Within r²SCAN+rVV10, monolayer AlInTe<sub>3</sub> in the α-In<sub>2</sub>Se<sub>3</sub> structure with atomic sequence Te–Al–Te–In–Te from bottom to top (reversed form (fourfold metal above) on the polar form's lattice, polar form being the one with its fourfold metal below) (remark: not checked against measurements) is found to have a closest Al–Te contact around 6-coordinate Al of 2.78 Å, a max. Al-Te distance (Al CN = 6) of 2.94 Å, a closest In–Te contact around 4-coordinate In of 2.73 Å and a max. In-Te distance (In CN = 4) of 2.82 Å.